PBEsol predicts that manganese tetraboride in Immm has a net magnetic moment μ of 0.1 μ_B/atom.